At the PBE level, La3 Ni4 (space group No. 166) shows a density of 6.57 g/cm3, a ΔE vs. competing phases of 22 meV/atom, a cohesive energy per atom of 4.84 eV per atom and a DOS at the Fermi level of 1.06 per eV per atom. At the r2SCAN level, the (001) Ag1 As1 Ca1 surface (space group No. 129) shows a surface formation energy of 0.54 J/m². According to PBEsol, Si: the Si(001) surface with 1 F, 1 Ge and 1 H added, and 1 Si removed, structure d51eda has a net change in energy since the start of -3.66 eV. According to HSE06, Sc3AlO6 (space group R-3) has a theoretical E$_g$^dir of 6.34 eV. According to r2SCAN, WSe2, doped with 10^19.3 cm⁻³ Nb, grown at 1100 °C with anion share 0.75 (remark: in holes, at the solubility limit) has a common logarithm of the doping limit per cubic centimetre of 21.08. According to r2SCAN, the (0001) Ag4 Ba2 Cs1 Pt1 surface (space group No. 166) has a surface formation energy of 0.32 J/m². At the r2SCAN+rVV10 level, Ba1 Ni2 Si2 (space group No. 63) shows a bulk modulus (K) of 72 GPa, a modulus of rigidity of 42 GPa and a Young's modulus of elasticity of 106 GPa. At the r2SCAN+rVV10 level, α-lithium gallate shows a ΔH$_f$ of -2.23 eV per atom. At the r2SCAN level, Al6 Ca1 Ho1 (space group No. 187) shows a density of 3.83 g/cm3, a ΔE vs. competing phases of 35 meV/atom and a DOS at the Fermi level of 0.39 per eV per atom. According to PBE, As1 Ba1 Cu1 (space group No. 194) has a magnetic moment of 0.00 μ_B/atom. At the r2SCAN level, interstitial H in Lu2ScNi2 (space group R-3) shows a single-atom hydrogen binding energy in the host of 0.94 eV, a volume occupied by a single inserted H atom of -1.8 Å3 and a total magnetic moment of the cell with one extra H atom relative to the pristine cell of 0.00 Bohr magnetons. According to r2SCAN, H$_{i}$ in Ba1 Pd5 (space group No. 191) has a single-atom hydrogen binding energy in the host of 0.30 eV, a volume occupied by a single inserted H atom of 4.2 Å3 and a total magnetic moment of the cell with one extra H atom relative to the pristine cell of 0.00 Bohr magnetons.